Simulation summary

HfGeO4 (P-4m2), on the lattice of HfVO4 by r2SCAN (remark: doubtful) -> hole mass (harmonic mean over directions) 1.939 m_e
orthorhombic ordered Si0.25Ge0.75O2 (No. 71), -3% biaxial strain in the (001) plane by PBE -> hole mass (harmonic mean over directions) 1.302 m_e, energy relative to the unstrained cell 38.27 meV/atom, mean in-plane stress, positive in tension -22.86 GPa
tetragonal LiZnPSe4 (No. 82), on the lattice of LiZnPS4 by mBJ -> hole mass (harmonic mean over directions) 0.632 m_e
Cu2ClBr (P3m1), +0.8% biaxial strain in the (0001) plane by GFN1-xTB (tight binding) -> hole mass (harmonic mean over directions) 3.565 m_e, energy relative to the unstrained cell 0.644 meV/atom, mean in-plane stress, positive in tension 0.572 GPa
hexagonal La2SSe2 (No. 187) by PBEsol -> hole mass (harmonic mean over directions) 0.432 m_e
monoclinic ordered Sn0.25Ge0.25Si0.5O2 (No. 5), +1.6% uniaxial strain along [100], other dimensions held by PBEsol -> hole mass (harmonic mean over directions) 3.411 m_e, energy relative to the unstrained cell 0.070 meV/atom, uniaxial stress, positive in tension 0.471 GPa
trigonal ordered Mg0.5Zn0.5S0.5Se0.5 (No. 156) by TASK -> hole mass (harmonic mean over directions) 0.725 m_e
In8TeSeS6 (Cm) by r2SCAN -> hole mass (harmonic mean over directions) 0.862 m_e
orthorhombic ordered Mg0.25Cd0.25Zn0.5S (No. 38), +3.6% biaxial strain in the (010) plane by r2SCAN -> hole mass (harmonic mean over directions) 0.475 m_e, energy relative to the unstrained cell 20.32 meV/atom, mean in-plane stress, positive in tension 4.231 GPa
orthorhombic Li2Ge2O5 (No. 37), on the lattice of Li2Si2O5 by PBE -> hole mass (harmonic mean over directions) 2.774 m_e
monoclinic SiO2 (No. 15), +1.6% biaxial strain in the (010) plane, other dimensions held by PBEsol (remark: doubtful) -> hole mass (harmonic mean over directions) 2.424 m_e
MgCd2Zn3O6 (C222), -0.5% biaxial strain in the (010) plane by PBEsol+D3 -> hole mass (harmonic mean over directions) 0.355 m_e